First-principles data

formula & space group & system & functional & result \\
\hline
CsKTeF$_{6}$ & P312 & strained +3.6% in shear between [0001] and [11$\bar{2}$0] & BEEF-vdW & strong-absorption onset (α = 10 μm⁻¹) 4.320 eV; reflectivity at 589 nm 5.167 %; refractive index at 589 nm 1.588; k at 589 nm 0.000; refractive index at 193 nm 1.779; k at 193 nm 0.083 \\
K$_{5}$H$_{4}$Cl & R$\bar{3}$m & - & WC & strong-absorption onset (α = 10 μm⁻¹) 3.585 eV; reflectivity at 589 nm 7.632 %; refractive index at 589 nm 1.763; k at 589 nm 0.000; refractive index at 193 nm 1.300; k at 193 nm 0.366 \\
titanite-type CaGe2O5 & C2/c & - & hybrid DFT (HSE06) & strong-absorption onset (α = 10 μm⁻¹) 5.978 eV; reflectivity at 589 nm 8.454 %; refractive index at 589 nm 1.820; k at 589 nm 0.000; refractive index at 193 nm 2.125; k at 193 nm 0.216 \\
TeSe3O8 & Pm & -1% uniaxial strain along [010] & DD-r²SCANH & strong-absorption onset (α = 10 μm⁻¹) 5.981 eV; reflectivity at 589 nm 11.22 %; refractive index at 589 nm 2.007; k at 589 nm 0.000; refractive index at 193 nm 3.106; k at 193 nm 0.664 \\
Ag4TeSeS6 & #1 & - & DFT (r2SCAN) & strong-absorption onset (α = 10 μm⁻¹) 1.976 eV; reflectivity at 589 nm 32.90 %; refractive index at 589 nm 3.546; k at 589 nm 0.688; refractive index at 193 nm 2.086; k at 193 nm 1.361 \\
CaLa$_{2}$TiO$_{6}$ & R$\bar{3}$ & cell parameters taken from CaLa$_{2}$ZrO$_{6}$ & DFT (PBEsol) & strong-absorption onset (α = 10 μm⁻¹) 3.395 eV; reflectivity at 589 nm 17.49 %; refractive index at 589 nm 2.438; k at 589 nm 0.000; refractive index at 193 nm 2.383; k at 193 nm 1.147 \\
Cu2SO3 & P21/c & -0.8% biaxial strain in the (010) plane & hybrid DFT (HSE06) & strong-absorption onset (α = 10 μm⁻¹) 3.629 eV; reflectivity at 589 nm 13.94 %; refractive index at 589 nm 2.191; k at 589 nm 0.000; refractive index at 193 nm 1.930; k at 193 nm 0.898 \\
hexagonal SrNiO3 & P63/mmc & - & DFT (PBEsol) & strong-absorption onset (α = 10 μm⁻¹) 1.724 eV; refractive index at 589 nm 3.773; k at 193 nm 1.027 \\